First-principles data

Q: What does HSE give for the O4TiV (100) surface (Pmma) (d_slab = 5.7 Å)?
A: The net spin moment is 0.17 μ_B/atom.

Task: estimate the HISS result for the AlCoCuRu (110) surface (F-43m) (d_slab = 6.1 Å) (remark: doubtful: the cell's symmetry or starting geometry may have kept it from a lower structure).
Answer: net spin moment 0.68 μ_B/atom

Task: estimate the TM result for the Fe4Pd2Pt3 (001) surface (C2/m) (d_slab = 7.7 Å).
Answer: net spin moment 1.65 μ_B/atom

Q: What does r²SCAN give for the MnSn (10-11) surface (P6/mmm) (d_slab = 4.2 Å)?
A: The net spin moment is 1.94 μ_B/atom.

Task: estimate the HSE12s result for a film with its surfaces parallel to the (100) planes of In5Ti2 (around 10 angstroms thick, outermost indium swapped out for zinc).
Answer: net spin moment 0.46 μ_B/atom

Task: estimate the HSE12s result for Fe4PtNi (Pmmm).
Answer: net spin moment 2.34 μ_B/atom

Q: What does TASK give for Nd2O2S (neodymium oxysulphide) (P-3m1)?
A: The net spin moment is 1.20 μ_B/atom.

Task: estimate the HSE result for Br5NiRb2 (I4mm).
Answer: net spin moment 0.12 μ_B/atom